formula; space group; case; method; average lateral strain [%]
KYAg10; P6/mmm; uniaxial strain ε = -1.6% along [1-100]; GGA-PBEsol; 0.563
ordered Mg0.25Zn0.75O; P3m1; uniaxial strain ε = +4.5% along [0001]; GGA-PBEsol; -1.364
t-ZrO2; -; uniaxial strain ε = +2.4% along [001]; GGA-PBEsol; -0.247
w-BN; P63mc; +1% uniaxial strain along [11-20]; GGA-PBEsol; -0.097